Compound & Space group & Case & Method & Result \\
\hline
Mg$_{4}$PdCu$_{2}$ & R$\bar{3}$m & - & MACE-MPA-0 (machine-learned potential) & C44 28.29 GPa; Poisson's ratio (Hill) 0.282; polycrystalline longitudinal elastic wave velocity v$_{l}$ 4.527 km/s; polycrystalline transverse sound velocity 2.494 km/s; elastic-constant Debye temperature T$_{D}$ 317.5 K \\
VWS3Se & P3m1 & at 4 GPa & HISS & max. atomic spin moment m$_{s}$ 1.172 Bohr magnetons \\